Calculated properties

Formula & Space group & Case & Functional & Remark & Equilibrium E$_{a}$ for Rh-vacancy-assisted diffusion from the ground-state site, Rh-rich [eV] & Q (V_Rh mechanism, equilibrium, Al-rich, from the most stable site) [eV] \\
\hline
rhodium aluminide & Pm-3m & Sc impurity, chemical potentials bounded by the elemental phases or spontaneous vacancy formation, competing compounds not considered & RPBE on r2SCAN geometries & the same calculation in r2SCAN missed its lab check; may not be converged with the cell's size; this route is in doubt & 8.60 & 3.84 \\